DFT results

reaction Ga(CF3)3(g) + e⁻ → Ga(CF3)2⁺(g) + CF3(g) + 2e⁻ by r²SCAN-D4//ωB97X-D3(BJ) (remark: not checked against measurements) => thermochemical threshold energy at 0 K 10.63 eV
the gas-phase dissociative ionization e⁻ + BI2 → BI + I⁺ + 2 e⁻ by r²SCAN-D4//ωB97X-D3(BJ) (remark: not checked against measurements) => thermochemical threshold energy at 0 K 12.93 eV
electron-induced dipolar dissociation of gaseous WF2(NH2) into WF2⁺ and NH2⁻ by B2GP-PLYP-D3(BJ)//ωB97X-D3(BJ) (remark: not checked against measurements; a ground state's spin is unsure) => thermochemical threshold energy at 0 K 11.77 eV
the gas-phase dissociative electron attachment e⁻ + ZrCp(OH)2 → Zr(OH)2 + Cp⁻ by PBE0-D3(BJ)//ωB97X-D3(BJ) (remark: not checked against measurements; a ground state's spin is unsure) => thermochemical threshold energy at 0 K 2.79 eV
gas-phase dissociative electron attachment e⁻ + SeH(tBu) → SeH + tBu⁻ by PBE0-D3(BJ)//ωB97X-D3(BJ) (remark: not checked against measurements) => thermochemical threshold energy at 0 K 2.66 eV
dissociative electron attachment to gas-phase ZnBr yielding Br⁻ and Zn by CCSD(T)//ωB97X-D3(BJ) (remark: not checked against measurements) => thermochemical threshold energy at 0 K -1.65 eV
process WH2F4(g) + e⁻ → WH2F3(g) + F⁺(g) + 2e⁻ by r²SCAN-D4//ωB97X-D3(BJ) (remark: not checked against measurements) => thermochemical threshold energy at 0 K 22.65 eV
electron-attachment-induced cleavage of vapor-phase SiF3Cl into neutral SiF2Cl and the atomic fluorine anion by CCSD(T)//ωB97X-D3(BJ) (remark: not checked against measurements) => thermochemical threshold energy at 0 K 3.63 eV
electron-attachment-induced cleavage of vapor-phase RhOBr into neutral RhBr and the atomic oxygen anion by PBE0-D3(BJ)//ωB97X-D3(BJ) (remark: not checked against measurements) => thermochemical threshold energy at 0 K 2.32 eV
gas-phase dissociative ionization e⁻ + SiF3(Me-amd) → SiF3⁺ + Me-amd + 2 e⁻, Me-amd: N,N'-dimethylacetamidinato by B2GP-PLYP-D3(BJ)//ωB97X-D3(BJ) (remark: not checked against measurements) => thermochemical threshold energy at 0 K 13.88 eV
EI fragmentation RuI(CO)3 + e⁻ → [CO]⁺ + RuI(CO)2 + 2e⁻ (gas phase) by ωB97M-V//ωB97X-D3(BJ) (remark: not checked against measurements) => thermochemical threshold energy at 0 K 15.51 eV
AlH⁻ formation through loss of neutral SiH3O in DEA to gaseous AlH(OSiH3) by ωB97M-V//ωB97X-D3(BJ) (remark: not checked against measurements) => thermochemical threshold energy at 0 K 4.07 eV